Calculations on Ru₄Si₃ (#62) (at 600 K) with DFT (r2SCAN) (remark: metallic, and in good metals electrons carry most of the heat; the lattice part leaves out scattering by electrons, so may be too high) yield a lattice thermal conductivity (a) of 2.0 W/(m K), a lattice thermal conductivity (b) of 2.2 W/(m K) and a lattice thermal conductivity (c) of 1.8 W/(m K).